Crystal, Symmetry, System, Functional, Calculated electronic band gap [eV]
Te₃MoO₁₂, Im-3m, -, HSE06@PBE, 2.01
MgIn3, Pm-3m, -, WC, 0.00
Ga₃P₂As, Cm, "chemically ordered, Cm", PBE0@PBE, 2.70
FeCo₅, Cm, sheared by +1.8% between the [001] and [010] axes, PBEsol, 0.00